{"compound": "TiN(111), with a full layer of O in the places of the next N, and H on one O in three versus amorphous SiO2 with 4.1 OH per nm²", "system": "initial uptake of (1,3-cyclohexadiene)(p-cymene)ruthenium with no inhibitor, precursor at 10 Pa", "method": "transition-state theory on optB88-vdW//r2SCAN+rVV10 (no better than guessing on published processes)", "remark": "r2SCAN+rVV10 missed its lab check on sticking probabilities; first steps on ideal surfaces, not a film's selectivity; one patch of a glass that a learned potential made; the limits are for a further step that takes 1 s or no time; the slab has a lower form; this approach missed its lab check on selectivity; uptake on SiO2 may be too low", "lower limit of log10 of the uptake rate on oxidized TiN over that on SiO₂ at 150 °C": -7.3, "lower limit of log10 of the uptake rate on oxidized TiN over that on SiO₂ at 250 °C": -8.2, "lower limit of log10 of the uptake rate on oxidized TiN over that on SiO₂ at 350 °C": -7.2, "upper end of the estimated range of log10 of the oxidized TiN to SiO₂ uptake rate ratio at 150 °C": 4.1, "upper end of the estimated range of log10 of the oxidized TiN to SiO₂ uptake rate ratio at 250 °C": 5.5, "upper end of the estimated range of log10 of the oxidized TiN to SiO₂ uptake rate ratio at 350 °C": 6.4}